At the RS-DDH level, a neutral O interstitial (O(i)) in trigonal Na6OTe2 [P-3m1] (27-atom supercell) shows a calculated widest band gap in the vicinity of the Fermi level of 3.019 eV and a calculated occupied-unoccupied gap of 3.019 eV.
At the r2SCAN+rVV10 level, orthorhombic Al2BN3 [Amm2] shows an atomic volume of 11 A^3/atom.
According to SevenNet-0 (machine-learned potential), tetragonal Zr2Ir2NiCuAl2 [P-4m2] has a formation energy of -0.7 eV per atom.
According to DFT (PBEsol), the (101) surface of PdSn4 [P4/nbm] (8.5 Å film) has a specific surface energy of 0.6 J/m2.
According to DFT (LDA), Sb incorporated on the Ge sublattice (Sb(Ge)) in hexagonal ScZnGe [P6_3/mmc] (site fraction 1/12) has a density of electronic states g(E) within roughly 0.4 eV on either side of the Fermi level of 0.290 states/eV per atom.
At the r2SCAN+D3(BJ)-ATM level, Se incorporated on the S sublattice (Se(S)) (next to 4 Ba and 2 La) in rhombohedral Ba5La3S8 [R-3m] (site fraction 1/16) shows a density of electronic states g(E) within roughly 0.4 eV on either side of the Fermi level of 0.342 states/eV per atom.
At the r2SCAN+D3(BJ) level, a free-standing 2D crystal of orthorhombic HgNO3I [Pnma] (2-layer) shows an electron band mass of 1.32 m_0.
According to DFT (r2SCAN), Sn incorporated on the In sublattice (Sn(In)) in trigonal La2Pd4InAl [P-3m1] (site fraction 1/4) has a density of electronic states g(E) within roughly 0.4 eV on either side of the Fermi level of 0.532 states/eV per atom.